Computed values

r2SCAN meta-GGA predicts that Mg2CdZnO4 [Pmm2] (remark: doubtful: the cell and its end members may not have kept one structure) has an energy of mixing from Mg3ZnO4 and Cd3ZnO4 in the Pmmm structure of 55.78 meV/atom.